First-principles data

[r2SCAN] gallium oxide (space group R-3c, no. 167), corundum phase, relaxed shear deformation on the (0001) plane in the [-1100] direction (remark: not checked against measurements; approximate; only a few wavevectors were tested): elastic-instability-limited theoretical strength (true stress) = 10.9 GPa, engineering shear strain at which the crystal first becomes unstable = 14.3 %
[r2SCAN+rVV10] Hf0.5Zr0.5O2 in space group Pca2₁ (No. 29), epitaxially strained to the (011) plane of the polar phase at +2% biaxial strain, in its own lowest-energy orientation, single Hf16Zr16O64 SQS (remark: not checked against measurements): energy relative to the polar orthorhombic Pca2_1 film = 0.0 meV per formula unit